Computed values

r2SCAN+SOC predicts that electrons in HfC$_{2}$N$_{4}$ in Pbcn has a maximum PF/τ at 300 K with a Seebeck coefficient of at least 100 μV/K in magnitude of 8.4 ×10¹⁰ W/(m K² s).